According to DFT-PBEsol, interstitial B at the (112)[1-10] symmetric tilt grain boundary in C11b MoSi2 (segregant areal density 1.22 nm^-2) (remark: not checked against measurements) has a segregation energy from the same sort of site in bulk MoSi2 (negative if bound) (most stable site) of -1.81 eV.